Task: estimate the LAK on r2SCAN geometries result for a Ga atom (bonded to 5 O; 3.53 Å from the defect) at interstitial H (charge +1; as a hydroxyl; nearest metals Zn at 2.6 Å, In at 2.6 Å, In at 2.7 Å, Ga at 3.4 Å and Ga at 3.4 Å) in amorphous InGaZnO$_4$ quenched at 270 K/ps (remark: such values missed their lab check; a learned potential made the glass).
Answer: ⁷¹Ga C_Q -12.6 MHz

Task: estimate the LAK on r2SCAN geometries result for a Ga atom (bonded to 5 O at 1.90 to 1.97 Å) in amorphous Ga2O3 (defect-free, quenched sample 4) (remark: such values missed their lab check; a learned potential made the glass).
Answer: ⁷¹Ga C_Q -14.8 MHz